Simulation summary

formula & symmetry & case & theory & remark & result \\
\hline
W single atom on suspended monolayer h-BN with a single V_B defect & - & - & rev-vdW-DF2 on r²SCAN+rVV10 geometries & the same calculation in r2SCAN+rVV10 missed its lab check & binding energy (at its deepest site, against the free atom, positive if bound) 10.79 eV; energy relative to the free atom (at the transition state for passing through) -9.55 eV; energy relative to an adatom on the pristine sheet (at its deepest site) -10.44 eV; energy relative to an adatom on the pristine sheet (at the transition state for passing through) -9.20 eV \\
bare amorphous InGaZnO4 & - & surface O atom (bonded to Ga, Zn and In, and to Si of the adsorbate; 1.8 Å below the adsorbate-free surface's top heavy atom) beside intact adsorbed SiF4, coverage 0.86 per nm² & PBEsol ΔSCF on r²SCAN+rVV10 geometries & its lab check passed, but had no case like this; one small patch, and a learned potential made the glass & core-level O 1s binding energy (from the vacuum level of the adsorbate-free surface, calibrated to one measured line) 536.93 eV; core-level O 1s binding-energy shift (relative to the substrate's own line) 0.84 eV \\
W (tungsten) & Im$\bar{3}$m & unsupported 0.67-nm-thick nanosheet with (110) faces, made, 3 atomic layers, with 7 Cl atoms/nm² adsorbed in an ordered layer on the top face & PBEsol + non-self-consistent spin-orbit coupling on rescaled r²SCAN geometries & - & density of states at the Fermi level (per atom of the conductor) 0.842 states/(eV atom) \\
the aqueous equilibrium [TaO(OH)3(H2O)2] + CH3O3S⁻ + H⁺ ⇌ [Ta(CH3O3S)(OH)4(H2O)] + H2O & - & ligand, in any protonation state: methanesulfonate & ωB97M-V/SMD//B3LYP-D4 with 12 explicit outer waters & not checked against measurements, and ωB97M-V/SMD's mean absolute error on binding constants is 1.8 log units & log10 of the equilibrium constant at 25 °C 3.9; standard Gibbs energy of reaction at 25 °C -22.3 kJ/mol \\
an isolated pair of neutral Be and Na atoms & - & lowest electronic state found, classical scattering by the repulsive part of the potential, by centre-of-mass energy & scalar-relativistic Hartree-Fock & not checked against measurements & momentum-transfer cross section (at 100 eV) 1.36 Å²; momentum-transfer cross section (at 300 eV) 0.662 Å²; momentum-transfer cross section (at 1000 eV) 0.222 Å²; momentum-transfer cross section (at 3000 eV) 0.0695 Å² \\
amorphous SiO$_{2}$ surface with an OH density of 4.1 nm⁻² & - & reaction Ru(chd)(CO)3 → Ru(chd)(CO)2* + CO (Ru(chd)(CO)3 = tricarbonyl(1,3-cyclohexadiene)ruthenium) at a full inhibitor layer of bis(dimethylamino)dimethylsilane (bound by SiMe2(NMe2)2 + H* → SiC4H12N* + C2H7N; 2.1 per nm²), 1.45 nm² cell, gas at 10 Pa & transition-state theory on optB88-vdW//r²SCAN+rVV10 & not checked against measurements; one patch of a glass that a learned potential made; the slab has a lower form; with estimated vibrations & log10 of the net rate per site in s⁻¹, ignoring competing reactions (150 °C) -16.2; log10 of the net rate per site in s⁻¹, ignoring competing reactions (250 °C) -13.1; log10 of the net rate per site in s⁻¹, ignoring competing reactions (350 °C) -11.1 \\
amorphous mixed oxide of indium, gallium and zinc in the atomic proportions 4:2:3 & - & 14 non-hydroxyl O atoms (those within 4 Å of the defect) at interstitial H (charge +1; as a hydroxyl; nearest metals Zn at 2.4 Å, Zn at 2.5 Å, Ga at 2.6 Å, In at 2.7 Å and In at 2.8 Å) & r2SCAN meta-GGA & not checked against measurements; a learned potential made the glass; without the cell's charged background, about 0.2 eV higher per unit of positive charge & mean initial-state O 1s binding-energy shift (relative to the same atoms without the defect) 0.08 eV \\
bare TiN(100) & - & reaction Ru(chd)(CO)3 → C9H7O3Ru* + H* (by C-H scission, on the surface's metal atoms; Ru(chd)(CO)3 = tricarbonyl(1,3-cyclohexadiene)ruthenium) at a full inhibitor layer of acetylacetone (enol) (bound by Hacac → C5H7O2* + ½ H2; 3.4 per nm²), less one molecule per cell,, 1.78 nm² cell & rev-vdW-DF2//r²SCAN+rVV10 & not checked against measurements; from a constrained structure, not a true saddle; its electronic state is in doubt & activation barrier (from the adsorbed state) 2.32 eV \\